Computed values

Q: What does r²SCAN give for O vacancy with added N near the amorphous Al₂O₃/amorphous InGaZnO₄ interface (6.4 Å into the a-InGaZnO₄ from interface 1) (remark: one site in one model; one charge is only metastable; the glass itself may hold the carrier; includes a wider rearrangement of the stack; its depth differs with its charge; the same calculation in HSE06 missed its lab check)?
A: The trap energy ET − EV for the +2/+1 transition, with respect to the a-InGaZnO₄ valence band is 1.58 eV and the trap energy ET − EV for the +1/0 transition, with respect to the a-InGaZnO₄ valence band is 1.93 eV.

Q: What does TASK give for O vacancy with added H near the amorphous SiO₂/amorphous InGaZnO₄ interface (6.4 Å into the a-InGaZnO₄ from interface 1) (remark: one site in one model; the glass itself may hold the carrier; the passivant doesn't stay bonded at the defect; includes a wider rearrangement of the stack; an unsure charge correction; the same calculation in HSE06 missed its lab check)?
A: The trap energy ET − EV for the +3/+1 transition, with respect to the a-InGaZnO₄ valence band is 2.14 eV.